{"compound": "Ga₄N₃P", "space_group": "P3m1, #156", "system": "substitutional Sn on the P site, 1/4 substitution", "method": "DFT (PBEsol)", "remark": "doubtful: it includes the strain energy of another functional's geometry", "substitution energy [eV]": 2.07}
{"compound": "delafossite LuAgO₂", "system": "substitutional Na on the Ag site, 1/7 substitution", "method": "DFT (PBEsol)", "substitution energy [eV]": -1.82}
{"compound": "TaWS4", "space_group": "P-6m2", "system": "Cl substituting for S (next to 3 Ta), 1 in 16", "method": "DFT (r2SCAN)", "remark": "doubtful: it includes the strain energy of another functional's geometry", "substitution energy [eV]": -0.76}
{"compound": "ZnSnSb2", "space_group": "I-42d", "system": "S substituting for Sb, 1 in 16", "method": "optB88-vdW", "remark": "doubtful: it includes the strain energy of another functional's geometry", "substitution energy [eV]": -0.64}
{"compound": "ordered Zr₀.₅Hf₀.₅S₁.₅Se₀.₅", "space_group": "P3m1, #156", "system": "substitutional Bi on the Se site, 1/4 substitution", "method": "PET-MAD-S 1.6+D3(BJ) (machine-learned potential)", "substitution energy [eV]": 2.68}
{"compound": "HfSiN2O", "space_group": "P21", "system": "Ga substituting for Si, 1 in 6", "method": "PET-OMat-S (machine-learned potential)", "substitution energy [eV]": 3.30}
{"compound": "AlNbO₄", "space_group": "Pbcn, #60", "system": "substitutional Cl on the O site (next to 1 Al and 2 Nb), 1/32 substitution", "method": "DFT (r2SCAN)", "substitution energy [eV]": 4.50}
{"compound": "AlInN2", "space_group": "Cm", "system": "C substituting for N (site 3 of 4), 1 in 16", "method": "DFT (r2SCAN)", "substitution energy [eV]": 3.75}
{"compound": "tetragonal LaOCl", "space_group": "P4/nmm", "system": "F substituting for Cl, 1 in 8", "method": "SevenNet-0+D3(BJ) (machine-learned potential)", "substitution energy [eV]": -1.11}
{"compound": "ordered Sc₀.₅Ga₀.₅N", "space_group": "R3̄m, #166", "system": "substitutional O on the N site, 1/14 substitution", "method": "MACE-MPA-0 (machine-learned potential)", "substitution energy [eV]": -2.63}
{"compound": "KLaSiS₄", "space_group": "P2₁/m, #11", "system": "substitutional Y on the La site, 1/4 substitution", "method": "PET-MAD-S 1.6 (machine-learned potential)", "substitution energy [eV]": 0.42}
{"compound": "K₃BaSe₂Cl", "space_group": "P4/mmm, #123", "system": "substitutional I on the Cl site, 1/4 substitution", "method": "PET-MAD-S 1.6 (machine-learned potential)", "substitution energy [eV]": 1.07}
{"compound": "GeSi₂N₄", "space_group": "Imma, #74", "system": "substitutional S on the N site (next to 1 Ge and 3 Si), 1/16 substitution", "method": "DFT (r2SCAN)", "substitution energy [eV]": 4.22}
{"compound": "In₅AlP₄As₂", "space_group": "P3m1, #156", "system": "substitutional Sn on the As site (next to 4 In), 1/8 substitution", "method": "PET-OMat-S (machine-learned potential)", "substitution energy [eV]": 1.34}
{"compound": "ordered GaSb₀.₇₅P₀.₂₅", "space_group": "P4̄3m, #215", "system": "substitutional Cd on the Ga site, 1/16 substitution", "method": "DFT (r2SCAN)", "substitution energy [eV]": 0.73}
{"compound": "ordered In₀.₃₇₅Al₀.₆₂₅P", "space_group": "Cm, #8", "system": "substitutional Hg on the Al site (site 4 of 5), 1/10 substitution", "method": "PET-OMat-S (machine-learned potential)", "substitution energy [eV]": 2.13}